Simulation summary

## Al in Fm-3m, O_{i}⁰ defect, 27-atom supercell
PBEsol results
remark: doubtful: the k-mesh, or the interpolation on it, may be too coarse
density of states within about 0.4 eV of the Fermi level: 0.384 states/eV per atom

## Ga3Y10As3 in P-62m
r²SCAN results
density of states within about 0.4 eV of the Fermi level: 0.604 states/eV per atom